Formula & System & Functional & Remark & ²⁹Si a_iso [MHz] & Axial spin-dipolar term b of the ²⁹Si A-tensor (A∥ = a_iso + 2b) [MHz] \\
\hline
4H-SiC & molybdenum dopant on a silicon site (Mo_Si), 4H polytype, charge -1, spin 3/2, on the quasi-cubic site of Si, about Cs symmetry, nucleus: Si with 4 C at 1.85 to 1.92 Å, 3.12 Å from the atom with the most spin & PBEsol on HSE06 geometries & the isotropic part lacks core polarization & -17.2 & -0.72 \\
Si & substitutional silver atom (Ag_Si), charge +1, spin 1, about Cs symmetry, nucleus: Si with 4 Si at 2.35 to 2.36 Å, 6.79 Å from the atom with the most spin, mean of 5 alike & PBEsol on HSE06 geometries & the ground state is unsure; the isotropic part lacks core polarization & -7.96 & -2.05 \\